First-principles data

Within r²SCAN+rVV10, Mo-site Pb (site 2 of 4) in ordered W0.375Mo0.625 (#99) (1-in-20 replacement) is found to have a substitutional energy of 2.6 eV.
Within DFT (PBEsol), Se-site As (5-fold site) in manganese(II) selenide (#38) (1-in-12 replacement) (remark: doubtful) is found to have a substitutional energy of 0.9 eV.
Sb substituting for Hg in In4HgSeTe2 (P2/m) (1 in 4) was studied in r2SCAN meta-GGA, where its substitutional energy equals -0.2 eV.
Within BEEF-vdW, P substituting for S (next to 2 Hf and 1 Sb) in a sheet of HfSbS4 (1 in 24) (remark: doubtful: it includes the strain energy of another functional's geometry) is found to have a substitutional energy of 2.2 eV.
Within r2SCAN meta-GGA, Cl-site F (6-fold site) in RbCl2 (#139) (1-in-20 replacement) is found to have a substitutional energy of -1.2 eV.
Within AM05, Ir-site Pd in CuAu-type NbIr (1-in-16 replacement) (remark: doubtful: it includes the strain energy of another functional's geometry) is found to have a substitutional energy of 0.3 eV.
Within r²SCAN+SOC, W-site Ta in Nb3WC4 (#166) (1-in-4 replacement) is found to have a substitutional energy of -1.9 eV.
Within AM05, I substituting for Te in MgPtTe (F-43m) (1 in 8) (remark: doubtful: it includes the strain energy of another functional's geometry) is found to have a substitutional energy of 1.5 eV.
As-site Bi in chalcopyrite zinc germanium arsenide (1-in-16 replacement) was studied in HSE06 hybrid DFT (remark: doubtful: it includes the strain energy of another functional's geometry), where its substitutional energy equals 1.1 eV.
P substituting for As in Sc4AsSe3 (I4/mmm) (1 in 4) was studied in TM (remark: doubtful: it includes the strain energy of another functional's geometry), where its substitutional energy equals -0.3 eV.
Se-site As (site 3 of 4) in Cd5ZnS2Se4 (#8) (1-in-12 replacement) was studied in r²SCAN+SOC (remark: doubtful: it includes the strain energy of another functional's geometry), where its substitutional energy equals 2.2 eV.
Within r²SCAN+rVV10+SOC, Cd-site Bi (next to 2 S and 2 Se) in ordered CdS0.75Se0.25 (#115) (1-in-16 replacement) is found to have a substitutional energy of 2.5 eV.